Calculated properties

[GGA-PBE] LiCu (Pm-3m): V/N = 13 A^3/atom